Computed values

Compound; Symmetry; Theory; Elastic constant C44 [GPa]; Isotropic Poisson ratio (VRH); Longitudinal wave velocity of the polycrystalline aggregate [km/s]; Shear sound speed (polycrystalline) [km/s]; Elastic Debye temperature θD [K]
AuNdPb; P6₃mc, No. 186; MACE-MPA-0 (machine-learned potential); 41.08; 0.281; 3.118; 1.722; 191.6